AuCu$_{5}$In$_{2}$ (I4/mmm, tetragonal) | r2SCAN+SOC | volume per atom: 14.6 Å3/atom
H$_{6}$IrPbRb (F$\bar{4}$3m, cubic) | vdW-DF-cx | wavenumber of the lowest-lying optical phonon at the Brillouin zone centre (negative if imaginary): 45.33 cm⁻¹
ordered Mg$_{0.5}$Cd$_{0.25}$Zn$_{0.25}$S (P$\bar{4}$2m, tetragonal) | r2SCAN+D3(BJ)-ATM | hole eff. mass (directional harmonic avg.): 0.559 mₑ | highest zone-center phonon frequency of the computed cell: 355.5 cm⁻¹
InLaMgZn (F$\bar{4}$3m, cubic) | MACE-MPA-0 (machine-learned potential) | ΔH$_{f}$: -0.36 eV atom⁻¹
Al$_{4}$InLa$_{2}$Zn$_{3}$ (P$\bar{4}$m2, tetragonal) | r2SCAN | phonon-induced electrical resistivity parallel to the basal plane at 300 K: 15.04 micro-ohm cm | phonon contribution to the c-axis resistivity at 300 K: 31.07 micro-ohm cm | electron-phonon coupling strength λ: 0.226 | average distance an electron travels between collisions at 300 K: 15.50 nm
Ge$_{4}$Si$_{2}$Ta$_{3}$ (C222, orthorhombic) | PBEsol | Debye temperature from elastic wave velocities: 456.5 K
KO$_{3}$Ta (Pm$\bar{3}$m, cubic), sheared by +3.6% between the [001] and [110] axes | rev-vdW-DF2 | wavenumber of the lowest-lying optical phonon at the Brillouin zone centre (negative if imaginary): 63.87 cm⁻¹
AlBN$_{2}$ (R3m, rhombohedral), under 3 GPa pressure | r2SCAN (remark: doubtful) | c-axis κ$_{lat}$ at 300 K: 40.45 W m⁻¹ K⁻¹
AgGaPt$_{2}$ (P4/mmm, tetragonal) | PBEsol | orientation-averaged ρλ product: 11.93 10⁻¹⁶ Ω m² | product of resistivity and electron mean free path in the ab plane: 14.09 10⁻¹⁶ Ω m² | c-axis resistivity scaling figure of merit (ρ$_{0λ}$): 9.136 10⁻¹⁶ Ω m² | ν (Hill average): 0.361 | speed of sound (longitudinal, polycrystalline): 4.145 km/s | transverse sound velocity v$_{t}$ of the polycrystalline aggregate: 1.931 km/s
AuCuIn$_{2}$Se$_{4}$ (I$\bar{4}$, tetragonal) | PBEsol+D3(BJ) | ΔH$_{f}$: -0.26 eV atom⁻¹
LiNbO$_{6}$Sc$_{2}$ (R3, rhombohedral), +1.5% biaxial strain parallel to (0001) | PBEsol | volume per atom: 11.6 Å3/atom
ordered BCl$_{0.5}$Br$_{2.5}$ (Pm, monoclinic), under 2 GPa pressure | AM05 | computed direct gap E$_{g}$,dir: 3.790 eV
ordered AlP$_{0.125}$As$_{0.625}$Sb$_{0.25}$ (R3m, rhombohedral) | PET-OMAD-S+D3(BJ) (machine-learned potential) (remark: without LO-TO splitting) | highest optical phonon frequency at Γ: 443 cm⁻¹
CSi$_{6}$Sn$_{3}$ (Imm2, orthorhombic), +1% biaxial strain parallel to (001) | PBEsol | lattice parameter along the a axis: 3.928 Å | lattice parameter b: 3.953 Å | cell parameter along the c axis: 28.04 Å | mass density: 4.093 g/cm³ | average distance from each atom to its closest neighbor: 2.344 Å | d$_{min}$(C–first shell): 2.126 Å
AlInSe$_{6}$Zn$_{3}$ (R3, rhombohedral) | PET-OMat-S (machine-learned potential) | ΔH$_{f}$: -0.70 eV atom⁻¹
chalcopyrite AlLiTe$_{2}$ | PBEsol | computed direct gap E$_{g}$,dir: 2.249 eV
MgSnSeO6 (P312) | r2SCAN (remark: doubtful) | hole eff. mass (directional harmonic avg.): 3.918 mₑ
ordered Sr$_{0.5}$Ca$_{0.5}$Br (R$\bar{3}$m, rhombohedral), -3% uniaxial strain parallel to [1$\bar{1}$00] | BLYP | volume per atom: 41.2 Å3/atom
ordered Hg$_{0.25}$Cd$_{0.75}$Se$_{0.5}$Te$_{0.5}$ (Amm2, orthorhombic), same cell size and shape as PbCd$_{3}$Se$_{2}$Te$_{2}$ | r2SCAN | computed direct gap E$_{g}$,dir: 0.416 eV
Ir$_{2}$NiRh (I$\bar{4}$m2, tetragonal) | r2SCAN | wavenumber of the lowest-lying optical phonon at the Brillouin zone centre (negative if imaginary): 142.9 cm⁻¹
AlCu (P6/mmm), +2.4% uniaxial strain along [1-100] | AM05 | density of states within about 0.2 eV of the Fermi energy: 0.302 states/eV per atom | uniaxial stress σ (positive in tension): 3.140 GPa
AlHfNiRu (F$\bar{4}$3m, cubic) | LDA | density of states within about 0.2 eV of the Fermi energy: 0.617 states/eV per atom | mean Fermi speed: 4.221 10⁵ m/s
As$_{2}$HfMg (C2/m, monoclinic) | r2SCAN | lattice parameter along the a axis: 6.663 Å | lattice parameter b: 3.846 Å | cell parameter along the c axis: 6.780 Å | mass density: 7.134 g/cm³ | average distance from each atom to its closest neighbor: 2.727 Å | average bond length from As to its 6 closest atoms: 2.738 Å
GeInLa$_{2}$ (P4/mmm, tetragonal) | HSE06 | density of states within about 0.2 eV of the Fermi energy: 0.499 states/eV per atom | Voigt–Reuss–Hill shear modulus: 26.59 GPa | Young's modulus E in the Hill approximation: 69.07 GPa | stiffness matrix element C11: 100.5 GPa | stiffness matrix element C12: 40.19 GPa | stiffness matrix element C13: 41.07 GPa